## Cd₂Ge₂SSeTe₂ [Pmm2, No. 25]
PET-OMat-S (machine-learned potential) results
E_f: -0.27 eV per atom

## Cu₂Mg [Fd3̄m, No. 227]
SevenNet-l3i5 (machine-learned potential) results
minimum optical phonon frequency ω_min at the Γ point (imaginary modes negative): 84.95 cm^-1

## calcite-type ScBO₃
PBEsol+U results
CBM effective mass: 1.48 m0

## Al₄LuSrGe₄ [P2/m, No. 10]
DFT-r2SCAN results
electronic DOS in a window of about ±0.2 eV centered on the Fermi energy: 0.195 states/eV per atom

## YGa2 [P6/mmm]
DFT-PBEsol results
elastic modulus C33: 96.03 GPa
elastic modulus C44: 62.94 GPa
Drude plasma energy ħω_p averaged over directions: 4.887 eV
Drude plasma frequency for light polarized in the basal plane: 5.166 eV
c-axis Drude plasma frequency: 4.276 eV
direction-averaged ρλ: 14.31 10⁻¹⁶ Ω m²

## Cu2InGaO4 [C2/m], +1% uniaxial strain along [001]
DFT-PBEsol results
mean atomic volume: 12.4 Å3/atom

## TiSnPb₂O₆ [I4mm, No. 107]
DFT-PBEsol results
remark: without LO-TO splitting
highest-frequency Γ mode without LO–TO splitting: 780 cm^-1

## Hf₂InLiO₆ [Pmm2, No. 25], at 6 GPa
PET-OMat-S (machine-learned potential) results
mean atomic volume: 13.6 Å3/atom

## FeCo3 [Cmmm], -1.2% biaxial strain in the (001) plane
MACE-MPA-0 (machine-learned potential) results
mean atomic volume: 11.1 Å3/atom

## Ga6AlN3As4 [R3m], +2% biaxial strain in the (0001) plane
SevenNet-l3i5+D3(BJ) (machine-learned potential) results
energy relative to the unstrained structure: 6.049 meV per atom
mean biaxial stress (tension positive): 2.733 GPa

## Cr₄Ti₄CN₇ [Amm2, No. 38]
BLYP results
electronic DOS in a window of about ±0.4 eV centered on the Fermi energy: 0.411 states/eV per atom
electron spin polarization in an energy window around EF: 4.02 %

## Cr₃LiO₆ [P2, No. 3]
DFT-r2SCAN results
net spin moment: 0.70 Bohr magnetons per atom

## GaIn₂P₃ [I4̄m2, No. 119]
DFT-PBE results
Hill shear modulus: 36.10 GPa
isotropic Young's modulus in the Voigt–Reuss–Hill (VRH) scheme: 91.18 GPa
elastic modulus C11: 118.5 GPa
elastic modulus C12: 24.69 GPa
elastic modulus C13: 47.99 GPa

## ordered Si₀.₂₅Ge₀.₇₅O₂ [Immm, No. 71], +3% biaxial strain in the (001) plane
HSE06@PBE results
calculated min. direct gap: 3.330 eV

## Ti₂HfN₃ [P3̄m1, No. 164]
PET-OMat-S (machine-learned potential) results
mean atomic volume: 10.4 Å3/atom

## Co3Pt2Cu3 [P-4m2], +2.25% uniaxial strain along [001], other dimensions held
DFT-PBEsol results
net spin moment: 0.76 Bohr magnetons per atom